Computed values

BaSrAl$_{4}$O$_{8}$ (P-31m), neutral $\mathrm{V_{Al}}$, 42-atom supercell / BEEF-vdW / net spin magnetic moment per cell 3 μ_B / maximum site-projected spin moment 0.613 μ_B
ZrSn$_{3}$S$_{8}$ (P3m1), $\mathrm{P_{S}}$ (site 4 of 8), 1-in-24 replacement / r2SCAN+rVV10 / net spin magnetic moment per cell 1 μ_B / maximum site-projected spin moment 0.456 μ_B
Sc$_{5}$AlN$_{6}$ (Pmmm), neutral $\mathrm{V_{Sc}}$ (site 3 of 3), 48-atom supercell / PBEsol (remark: doubtful) / net spin magnetic moment per cell 0.948 μ_B
AlGeTe$_{3}$, neutral $\mathrm{V_{Ge}}$ in a sheet, 40-atom supercell / LDA (remark: doubtful) / net spin magnetic moment per cell 0.000 μ_B
Mg3Ga2GeO8 (Cm), neutral Mg-on-Ga antisite (site 2 of 2), 28-atom cell / LDA / net spin magnetic moment per cell 0.999 μ_B / maximum site-projected spin moment 0.404 μ_B
magnesium vanadium gallium oxide (MgVGaO₄) (Imma), manganese substituting for vanadium (Mn_V), on 1 of 4 sublattice sites / HSE06 / net spin magnetic moment per cell 10 μ_B / maximum site-projected spin moment 3.832 μ_B
Bi4V2O11 (P-1), neutral V-on-Bi antisite (site 2 of 2), 34-atom cell / BEEF-vdW / net spin magnetic moment per cell 1.998 μ_B / maximum site-projected spin moment 1.748 μ_B
NaMnCl$_{3}$ (R-3), neutral $\mathrm{V_{Na}}$, 30-atom supercell / HLE17 / net spin magnetic moment per cell 29 μ_B / maximum site-projected spin moment 4.630 μ_B
rubidium potassium iridium hydride (RbK₂IrH₆) (Fm-3m), strontium substituting for rubidium (Sr_Rb), on 1 of 4 sublattice sites / r2SCAN (remark: doubtful) / net spin magnetic moment per cell 0.406 μ_B / maximum site-projected spin moment 0.051 μ_B
InVO$_{4}$-I, $\mathrm{P_{O}}$ (site 1 of 5), 1-in-32 replacement / r2SCAN / net spin magnetic moment per cell 1 μ_B / maximum site-projected spin moment 0.366 μ_B
BaH$_{2}$Sn$_{2}$O$_{4}$ (P2$_{1}$/m), $\mathrm{La_{Ba}}$, 1-in-4 replacement / PBEsol (remark: doubtful) / net spin magnetic moment per cell 0.246 μ_B / maximum site-projected spin moment 0.007 μ_B
Cu2HgSiS4 (Pmn21), Mo substituting for Hg, 1 in 4 / PBEsol / net spin magnetic moment per cell 1.926 μ_B / maximum site-projected spin moment 1.076 μ_B
La$_{2}$FeCoO$_{6}$ (R-3), $\mathrm{Ge_{Co}}$, 1-in-4 replacement / r2SCAN / net spin magnetic moment per cell 19 μ_B / maximum site-projected spin moment 3.843 μ_B
TeO3 (R-3c), Au substituting for Te, 25% Au / r2SCAN / net spin magnetic moment per cell 1 μ_B / maximum site-projected spin moment 0.125 μ_B
TaMo$_{3}$Se$_{6}$Te$_{2}$ (P3m1), $\mathrm{Sc_{Mo}}$ (site 2 of 3), 1-in-9 replacement / r2SCAN+rVV10 (remark: doubtful) / net spin magnetic moment per cell 2.02 μ_B
ordered ZnS$_{0.75}$Te$_{0.25}$ (R3m), neutral $\mathrm{V_{Zn}}$ (site 1 of 4), 32-atom supercell / SCAN+rVV10 (remark: doubtful) / net spin magnetic moment per cell 0.222 μ_B / maximum site-projected spin moment 0.044 μ_B